{"compound": "Ra2TiTcO6", "space_group": "Amm2", "method": "r2SCAN+U", "magnetic moment [μB/atom]": 0.0}
{"compound": "hexagonal Lu2Fe3Si", "space_group": "P63/mmc, no. 194", "system": "double counting: fixed, kelvin: 600", "method": "PBEsol+DMFT at 600 K with a fixed double counting, paramagnetic", "paramagnet's gap by DMFT [eV]": 0.0, "mass enhancement by DMFT": 3.1, "electronic heat capacity coefficient γ by DMFT, per formula unit [mJ/(mol K²)]": 138.0, "paramagnet's largest lasting local moment along one axis by DMFT [μB]": 1.3, "largest instantaneous local moment along one axis by DMFT [μB]": 2.13}
{"compound": "tetragonal ordered Sr0.5Ca0.5O", "space_group": "I41/amd, no. 141", "method": "hybrid DFT (HSE06)", "computed least direct gap [eV]": 5.01}
{"compound": "orthorhombic RaAgSeF", "space_group": "Cmme, no. 67", "method": "DD-r2SCANH with spin-orbit coupling", "excess of the least direct gap over the band gap by DD-r2SCANH [eV]": 0.02}